Calculated properties

Formula, System, Method, Remark, Reaction enthalpy at 298 K [eV]
the reaction Ni(dmap)2(g) + 2 BH3(g) → Ni(s) + 2 BH2OCH(CH2N(CH3)2)(CH3)(g) + H2(g), dmap: 1-dimethylamino-2-propoxide, ωB97M-V with measured sublimation enthalpies, this method missed its lab check, -4.59